| Formula | Space group | System | Method | Remark | Top optical phonon [cm⁻¹] | experimental value |
|---|---|---|---|---|---|---|
| AgCuAl2O4 | P-6m2, hexagonal | -2.4% equibiaxial strain in (0001) | LDA+U | without LO-TO splitting | 863 | - |
| L12 Pt3In | Pm-3m, cubic | - | DFT-PBEsol | without LO-TO splitting | 187 | - |
| TaSeS | P2/m, monoclinic | - | r2SCAN+rVV10 | without LO-TO splitting | 354 | - |
| IrPS | P2_13, cubic | - | HSE03 | without LO-TO splitting | 490 | - |
| MgCd3S4 | R3m | -1.5% biaxial strain in the (10-10) plane | PET-OMAD-S (machine-learned potential) | without LO-TO splitting | 367 | - |
| TiNi4Cu | F-43m, cubic | - | DFT-PBEsol | without LO-TO splitting | 455 | - |
| La2LuScO6 | P2_1/c, monoclinic | - | DFT (r2SCAN) | without LO-TO splitting | 649 | - |
| Zn5S2SeTe2 | R3m, rhombohedral | +1.5% [1-100] uniaxial strain, lateral dimensions fixed | DFT (r2SCAN) | without LO-TO splitting | 323 | - |
| Li2AlBSe4 | I-4 | - | PET-OMAD-S (machine-learned potential) | without LO-TO splitting | 569 | - |
| Mg2RuAl | P63/mmc | - | MACE-MPA-0 (machine-learned potential) | without LO-TO splitting | 319 | - |
| Li3NbO4 | I4/mmm, tetragonal | -1.5% equibiaxial strain in (110) | r2SCAN+D3(BJ)-ATM | without LO-TO splitting | 708 | - |
| white tin (Sn) | - | - | hybrid DFT (HSE06) | without LO-TO splitting | 127 | highest zone-centre phonon = 132.5 cm⁻¹ (β-Sn, Γ5 mode, neutron scattering) |
| Ba2CoGa | R3m, rhombohedral | uniaxial [11-20] strain of +1% | PET-OMat-S (machine-learned potential) | without LO-TO splitting | 177 | - |
| Sc3SnTe2 | Immm | - | PET-OMAD-S (machine-learned potential) | without LO-TO splitting | 231 | - |
| BeHgS2 | Cm, monoclinic | - | DFT (r2SCAN) | without LO-TO splitting | 548 | - |
| Pb3SnSe3Te | R3m, rhombohedral | - | PET-OMat-S (machine-learned potential) | without LO-TO splitting | 148 | - |